[r2SCAN molecular dynamics] monolayer MoS₂ with 2.9 Cl per nm² added, recoil ejection of Cl from the surface, kick along the outward normal to the Cl atom, which has 1 Cl-Mo bond to the surface and is outermost, 1.40 nm² cell at 0 K, one trajectory after a recoil of 3.439 eV: normal kinetic energy of the Cl atom at 14 fs = 2.55 eV, normal kinetic energy of the Cl atom at 27.08 fs = 1.66 eV, normal kinetic energy of the Cl atom at 47.06 fs = 0.94 eV, normal kinetic energy of the Cl atom at 71.87 fs = 0.59 eV